harmonic transition-state theory on optB88-vdW//rev-vdW-DF2 run on reaction H2O* → OH* + H* on Ru(10-15) precovered with 2.2 TMM per nm², 1.35 nm² cell, tmm: trimethylenemethane (remark: the same calculation in rev-vdW-DF2 missed its lab check on clean surfaces' barriers; the layer rearranges into a lower form than its reference; the layer has a lower arrangement that the search missed; counts from the reactant's rearranged layer; the search may have missed a lower arrangement of the layer) finished: log10 of the forward rate constant in s⁻¹ at 200 °C = 7.6, log10 of the forward rate constant in s⁻¹ at 300 °C = 8.4, log10 of the forward rate constant in s⁻¹ at 400 °C = 9.1
harmonic transition-state theory on rev-vdW-DF2 run on Mo(CO)2(NO)* → Mo(CO)2* + NO* on Mo(110) (remark: this method missed its lab check on barriers; the barrier may be far too high, as the path may not begin at the reactant's lowest pose; no saddle, as the path falls straight to the products) finished: log10 of the forward rate constant in s⁻¹ at 200 °C = 5.7, log10 of the forward rate constant in s⁻¹ at 300 °C = 6.9, log10 of the forward rate constant in s⁻¹ at 400 °C = 7.7, log10(k_rev/s⁻¹) at 300 °C, per site at unit coverages = 7.4